DFT results

When gaseous BeCl2 in the saturated vapor over solid BeCl2 (framework structure, space group I41/acd, 16 formula units per primitive cell) is calculated with rev-vdW-DF2 (remark: this method missed its lab check on differences between like compounds; melting and decomposition are ignored; this functional's sublimation energies depend on the pseudopotentials), the molar fraction at a saturation vapour pressure of 1 Torr is 0.87.